Computed values

Crystal	Symmetry	Case	Method	Atomic volume [Å³ per atom]
Cs2NaInCl6	Fm-3m	-	PBEsol	29
rhombohedral TiZn2GeO6	R3, No. 146	-	BEEF-vdW	10
orthorhombic GaBNP	Pmc21, No. 26	under uniaxial strain of -3.6% in the [100] direction	PBEsol	11
tetragonal Al4W2La	I4/mmm, No. 139	-	PBEsol	18